DFT results

Ga3AlAs3Sb (space group R3m) (+2.4% shear strain between [0001] and [1-100]) was studied in PET-OMat-S+D3(BJ) (machine-learned potential), where its lowest q = 0 optical phonon frequency ν_opt (minus sign if imaginary) equals 39.46 cm⁻¹.
Bi4Se2S (space group No. 166) (under 1.5 GPa pressure) was studied in HSE06+D3(BJ), where its lowest q = 0 optical phonon frequency ν_opt (minus sign if imaginary) equals 33.42 cm⁻¹.
Within r2SCAN meta-GGA, Zr2GaN (space group No. 166) (cell parameters taken from Ti2GaN) is found to have a lowest q = 0 optical phonon frequency ν_opt (minus sign if imaginary) of 171.1 cm⁻¹.
Within r2SCAN meta-GGA, ScZr2Mg (space group No. 119) is found to have a lowest q = 0 optical phonon frequency ν_opt (minus sign if imaginary) of 84.52 cm⁻¹, a 300 K lattice-scattering resistivity in the basal plane of 88.01 uOhm cm, an e-ph resistivity at 300 K (I ∥ c) of 100.2 uOhm cm, an electron-phonon mass enhancement parameter λ of 0.958 and a mean free path of electrons at 300 K of 1.671 nm.
Within r2SCAN meta-GGA, CaAg2GeS4 (space group No. 23) (-0.75% [100] uniaxial strain) is found to have a lowest q = 0 optical phonon frequency ν_opt (minus sign if imaginary) of 50.59 cm⁻¹.
MoRh2Al (space group P4/mmm) was studied in r2SCAN meta-GGA, where its lowest q = 0 optical phonon frequency ν_opt (minus sign if imaginary) equals 143.0 cm⁻¹.
Within HSE06 hybrid DFT, CaF2-type FeSi2 (biaxial ε∥ = +3.6%, (001) plane) is found to have a lowest q = 0 optical phonon frequency ν_opt (minus sign if imaginary) of 249.8 cm⁻¹.
Within rVV10, TaSe2 (space group No. 166) (sheared by +2.25% between the [1-100] and [11-20] axes) is found to have a lowest q = 0 optical phonon frequency ν_opt (minus sign if imaginary) of 133.1 cm⁻¹.